Simulation summary

According to harmonic transition-state theory on optB88-vdW//rev-vdW-DF2, dissociation of adsorbed SiI<sub>3</sub> into SiI<sub>2</sub>* and I* on Si-terminated t-WSi<sub>2</sub>(112) (tetragonal) (remark: the same calculation in rev-vdW-DF2 missed its lab check on barriers; a pose with a barely broken bond is lower) has a 300 °C reverse rate constant per site at unit coverages, log10(k/s⁻¹) of 5.8.

At the harmonic transition-state theory on r2SCAN+rVV10//rev-vdW-DF2 level, the reaction SiCl3OC(CH3)(CHC(CH3)(O))* → acac* + SiCl3* on Ni/Si-terminated NiSi(111) (acac: acetylacetonate) (remark: the same calculation in rev-vdW-DF2 missed its lab check on barriers; only an estimate, as no saddle converged) shows a 300 °C reverse rate constant per site at unit coverages, log10(k/s⁻¹) of -6.2 and a log10 of the reaction probability per incident gas molecule at 300 °C of 0.0.

At the harmonic transition-state theory on r2SCAN+rVV10//rev-vdW-DF2 level, Al/Co-terminated CoAl(110): Al(Me-amd)(CH<sub>3</sub>)<sub>2</sub>* -> Al(CH<sub>3</sub>)<sub>2</sub>* + Me-amd* (Me-amd: N,N'-dimethylacetamidinate) (remark: the same calculation in rev-vdW-DF2 missed its lab check on barriers; the barrier may be far too high, as the path may not begin at the reactant's lowest pose; the slab's lower magnetic state isn't used) shows a 300 °C reverse rate constant per site at unit coverages, log10(k/s⁻¹) of 8.0 and a log10 of the reaction probability per incident gas molecule at 300 °C of 0.0.

According to harmonic transition-state theory on RPBE//rev-vdW-DF2, Mo(CO)(NO)* dissociation into Mo(NO)* and CO* on Mo(321) (remark: a ligand is bound by another atom than usual; a lower path, on which other bonds change too, may exist) has a 300 °C reverse rate constant per site at unit coverages, log10(k/s⁻¹) of 8.4.

According to harmonic transition-state theory on optB88-vdW//rev-vdW-DF2, SiH<sub>3</sub>Br* → SiH<sub>2</sub>Br* + H* on the Si-terminated C54-TiSi<sub>2</sub>(111) surface (remark: the same calculation in rev-vdW-DF2 missed its lab check on barriers; the saddle is mainly another motion than the bond's breaking) has a 300 °C reverse rate constant per site at unit coverages, log10(k/s⁻¹) of 5.6 and a log10 of the reaction probability per incident gas molecule at 300 °C of -2.9.

According to harmonic transition-state theory on rev-vdW-DF2, the Al–Cl bond-breaking step Al[MeC(NMe)2]Cl<sub>2</sub>* → Al[MeC(NMe)2]Cl* + Cl* on Al<sub>3</sub>Sc(111) (mixed Al/Sc termination) (Me-amd: N,N'-dimethylacetamidinate) (remark: this method missed its lab check on barriers; an earlier saddle may be higher) has a 300 °C reverse rate constant per site at unit coverages, log10(k/s⁻¹) of 8.9 and a log10 of the reaction probability per incident gas molecule at 300 °C of 0.0.

According to harmonic transition-state theory on RPBE//rev-vdW-DF2, the reaction SiClF3* → SiF3* + Cl* on Mo/Si-terminated tetragonal MoSi2(110) has a 300 °C reverse rate constant per site at unit coverages, log10(k/s⁻¹) of -2.6 and a log10 of the reaction probability per incident gas molecule at 300 °C of -10.2.

According to harmonic transition-state theory on RPBE//rev-vdW-DF2, the reaction Al(EtCp)(CH3)2* → Al(CH3)2* + (EtCp)* on Al/Ni-terminated NiAl(110) (remark: no saddle was found on the path) has a 300 °C reverse rate constant per site at unit coverages, log10(k/s⁻¹) of 5.8 and a log10 of the reaction probability per incident gas molecule at 300 °C of -13.9.

At the harmonic transition-state theory on rev-vdW-DF2 level, AlH<sub>3</sub>(N(CH<sub>3</sub>)<sub>3</sub>)* → AlH<sub>3</sub>* + N(CH<sub>3</sub>)<sub>3</sub>* on the Ir(111) surface (remark: this method missed its lab check on barriers; a bond is so stretched that an adsorbate may be little more than its pieces; it probably has a faster way to split; only an estimate, as no saddle converged) shows a 300 °C reverse rate constant per site at unit coverages, log10(k/s⁻¹) of 1.5.

According to harmonic transition-state theory on optB88-vdW//rev-vdW-DF2, CCHCHCHC(C)CHC(ads) → CCHC(C)CHCHCC(ads) + H(ads) on Ru(0001) at an O precoverage of 3.9 nm⁻² (surface cell area 1.02 nm²) (remark: the same calculation in rev-vdW-DF2 missed its lab check on clean surfaces' barriers; the layer rearranges into a higher form than its reference, and a lower one may exist) has a 300 °C reverse rate constant per site at unit coverages, log10(k/s⁻¹) of 7.3.

According to harmonic transition-state theory on r2SCAN+rVV10//rev-vdW-DF2, H abstraction from adsorbed SiH<sub>3</sub>OC(CH<sub>3</sub>)(CHC(CH<sub>3</sub>)(O)), giving SiH<sub>2</sub>OC(CH<sub>3</sub>)(CHC(CH<sub>3</sub>)(O))* + H*, on Rh(211) (remark: the same calculation in rev-vdW-DF2 missed its lab check on barriers; it probably has a faster way to split; the saddle is mainly another motion than the bond's breaking; the slab's lower magnetic state isn't used) has a 300 °C reverse rate constant per site at unit coverages, log10(k/s⁻¹) of -7.9 and a log10 of the reaction probability per incident gas molecule at 300 °C of 0.0.

According to harmonic transition-state theory on optB88-vdW//rev-vdW-DF2, the reaction AlH2(EtCp)* → AlH2* + (EtCp)* on Al/Ir-terminated IrAl(110) (remark: the same calculation in rev-vdW-DF2 missed its lab check on barriers; a bond is so stretched that an adsorbate may be little more than its pieces; the path may rise further; only an estimate, as no saddle converged) has a 300 °C reverse rate constant per site at unit coverages, log10(k/s⁻¹) of 7.7.